formula & symmetry & functional & shear elastic modulus [GPa] & tensile modulus [GPa] \\
\hline
sodium iridium germanide (Na$_{3}$Ir$_{4}$Ge$_{4}$) & I-43m & r2SCAN meta-GGA & 45 & 119 \\
Ti$_{4}$CH$_{3}$ & R-3m & r2SCAN meta-GGA & 65 & 173 \\
calcium zinc telluride (CaZn$_{2}$Te$_{3}$) & Cc & r2SCAN+rVV10 & 10 & 27 \\
Zr$_{6}$O$_{2}$N & P-31m & r2SCAN meta-GGA & 102 & 255 \\
CoAsS & Pmn21 & r2SCAN meta-GGA & 110 & 262 \\
Ti$_{3}$SiN$_{2}$ & P6$_{3}$/mmc & DFT (PBEsol) & 140 & 346 \\
M'-LuTaO4 & P2/c & r2SCAN meta-GGA & 70 & 179 \\
Ni4Nb2O9 & Pbcn & r2SCAN meta-GGA & 75 & 199 \\